First-principles data

Y2Pd2In in P4/mbm, #127, on the lattice of Np2Pd2In by r2SCAN -> electronic DOS in a window of about ±0.2 eV centered on the Fermi energy 0.548 states/eV per atom
V2WRe2 in R-3m, #166 by r²SCAN+rVV10 -> electronic DOS in a window of about ±0.2 eV centered on the Fermi energy 0.486 states/eV per atom
LaPtSnSi in Cmcm, #63 by optB86b-vdW -> electronic DOS in a window of about ±0.2 eV centered on the Fermi energy 0.359 states/eV per atom
TaW2C2 in R-3m, #166 by r2SCAN -> electronic DOS in a window of about ±0.2 eV centered on the Fermi energy 0.359 states/eV per atom
Nb5Pb in Cmmm by rev-vdW-DF2 -> electronic DOS in a window of about ±0.2 eV centered on the Fermi energy 0.866 states/eV per atom
CrMn3Ni2 in Amm2, #38 by WC -> electronic DOS in a window of about ±0.2 eV centered on the Fermi energy 1.327 states/eV per atom
CaAg2GeS4 in I-42m, #121, -1.5% uniaxial strain along [001] by vdW-DF3-opt1 -> electronic DOS in a window of about ±0.2 eV centered on the Fermi energy 0.016 states/eV per atom
ZrPd5Ga in P4/mmm, #123, +1% uniaxial strain along [001] by AM05 -> electronic DOS in a window of about ±0.2 eV centered on the Fermi energy 0.182 states/eV per atom
Ag4Al3 in I4mm, #107, +2.4% biaxial strain in the (001) plane by AM05 -> electronic DOS in a window of about ±0.2 eV centered on the Fermi energy 0.410 states/eV per atom
FeCo3Ni in P2_1/m, #11 by r²SCAN+rVV10 -> electronic DOS in a window of about ±0.2 eV centered on the Fermi energy 0.768 states/eV per atom, spin polarisation near the Fermi level -63.79 %, highest spin moment of any atom 2.973 μB
CoPt3GeSi3 in Pm, #6 by PBEsol -> electronic DOS in a window of about ±0.2 eV centered on the Fermi energy 0.281 states/eV per atom
Sr4Al5Ga in Amm2, #38 by PBEsol -> electronic DOS in a window of about ±0.2 eV centered on the Fermi energy 0.668 states/eV per atom, modulus of rigidity (Hill average) 23.07 GPa, E_Hill 57.19 GPa, polycrystalline Poisson's ratio ν (Hill average) 0.240, polycrystalline P-wave velocity 4.602 km/s, transverse sound velocity vt of the polycrystalline aggregate 2.693 km/s
TiMnCrO6 in P312, #149 by SCAN (remark: not the ground state) -> electronic DOS in a window of about ±0.2 eV centered on the Fermi energy 0.346 states/eV per atom, spin polarisation near the Fermi level 100 %, highest spin moment of any atom 2.680 μB
Fe2Co in P-3m1, #164, +1.2% biaxial strain in the (0001) plane by TM -> electronic DOS in a window of about ±0.2 eV centered on the Fermi energy 0.504 states/eV per atom, Fermi velocity averaged over the Fermi surface 4.958 10⁵ m/s, spin polarisation near the Fermi level -38.16 %, highest spin moment of any atom 2.553 μB
Cu3BiSe4 in P-43m, #215, on the lattice of Cu3BiS4 by PBEsol -> electronic DOS in a window of about ±0.2 eV centered on the Fermi energy 0.386 states/eV per atom
Ni2Ge (dinickel germanide) in P6_3/mmc, #194, +1.6% uniaxial strain along [11-20] by r2SCAN -> electronic DOS in a window of about ±0.2 eV centered on the Fermi energy 0.586 states/eV per atom, strain-induced change in total energy 1.385 meV atom⁻¹, uniaxial stress (tension positive) 2.481 GPa
Sr2TaO4 in I4/mmm, #139 by PBEsol -> electronic DOS in a window of about ±0.2 eV centered on the Fermi energy 0.347 states/eV per atom, modulus of rigidity (Hill average) 61.83 GPa, E_Hill 162.2 GPa, C11 286.6 GPa, C12 50.67 GPa, C13 92.06 GPa
MgZrAu in P4/nmm, #129 by PBEsol -> electronic DOS in a window of about ±0.2 eV centered on the Fermi energy 0.351 states/eV per atom, modulus of rigidity (Hill average) 40.67 GPa, E_Hill 103.3 GPa, C11 127.7 GPa, C12 63.92 GPa, C13 60.81 GPa
V6WPd in I4/mmm, #139 by r2SCAN -> electronic DOS in a window of about ±0.2 eV centered on the Fermi energy 0.767 states/eV per atom, modulus of rigidity (Hill average) 82.71 GPa, E_Hill 220.3 GPa, C11 327.5 GPa, C12 174.3 GPa, C13 154.9 GPa
CeReIn5 in P4/mmm, #123 by LDA -> electronic DOS in a window of about ±0.2 eV centered on the Fermi energy 1.134 states/eV per atom, spin polarisation near the Fermi level 13.41 %, highest spin moment of any atom 0.165 μB
In2GaTe2S in P4mm, #99 by vdW-DF-C09 -> electronic DOS in a window of about ±0.2 eV centered on the Fermi energy 0.397 states/eV per atom
BaPbTa2O6 in P4/mmm, #123, +1% biaxial strain in the (001) plane by WC -> electronic DOS in a window of about ±0.2 eV centered on the Fermi energy 0.348 states/eV per atom
Nb2Ru in P-3m1, #164 by LDA -> electronic DOS in a window of about ±0.2 eV centered on the Fermi energy 0.497 states/eV per atom
CaLaSe2 in P4/mmm by PBEsol -> electronic DOS in a window of about ±0.2 eV centered on the Fermi energy 0.343 states/eV per atom, Fermi velocity averaged over the Fermi surface 7.025 10⁵ m/s, modulus of rigidity (Hill average) 36.34 GPa, E_Hill 91.99 GPa, C11 111.8 GPa, C12 67.65 GPa
In3S4 in P-43m, #215 by PBEsol -> electronic DOS in a window of about ±0.2 eV centered on the Fermi energy 0.328 states/eV per atom, modulus of rigidity (Hill average) 2.57 GPa, E_Hill 7.50 GPa, relative energy E_rel (reference: Fd-3m structure) 73.18 meV atom⁻¹, polycrystalline Poisson's ratio ν (Hill average) 0.456, polycrystalline P-wave velocity 2.766 km/s
BaNiO3-type barium titanium selenide, -2% uniaxial strain along [0001] by r2SCAN (remark: doubtful) -> electronic DOS in a window of about ±0.2 eV centered on the Fermi energy 0.330 states/eV per atom
Ti3Pd5 in P4/mmm, #123, -2.4% uniaxial strain along [100] by HSE06 -> electronic DOS in a window of about ±0.2 eV centered on the Fermi energy 0.469 states/eV per atom, strain-induced change in total energy 1.051 meV atom⁻¹, uniaxial stress (tension positive) -0.840 GPa
RuZrVN2 in R3m, #160, on the lattice of RuZrNbN2 by r2SCAN -> electronic DOS in a window of about ±0.2 eV centered on the Fermi energy 0.487 states/eV per atom, spin polarisation near the Fermi level 5.49 %, highest spin moment of any atom 1.980 μB
MnCo2Ir2ZnGa2 in P4mm, #99 by rVV10 -> electronic DOS in a window of about ±0.2 eV centered on the Fermi energy 0.653 states/eV per atom, spin polarisation near the Fermi level 49.32 %, highest spin moment of any atom 2.859 μB
Sr4RhAg3 in R-3m, on the lattice of Ca4RhAg3 by HSE06 -> electronic DOS in a window of about ±0.2 eV centered on the Fermi energy 0.448 states/eV per atom, modulus of rigidity (Hill average) 22.62 GPa, E_Hill 60.56 GPa, C11 95.92 GPa, C12 51.12 GPa, C13 42.33 GPa
LuInSn2 in P4/nmm, #129, +3% shear strain between [110] and [001] by HSE06 -> electronic DOS in a window of about ±0.2 eV centered on the Fermi energy 0.383 states/eV per atom, strain-induced change in total energy 1.861 meV atom⁻¹, shearing stress 0.823 GPa
CoPdNi4 in C2/m, -3% uniaxial strain along [100] by HSE06 (remark: doubtful: the cells may be in different spin or electronic states, so their differences needn't come from the stated change) -> electronic DOS in a window of about ±0.2 eV centered on the Fermi energy 0.310 states/eV per atom, spin polarisation near the Fermi level -32.80 %, highest spin moment of any atom 2.107 μB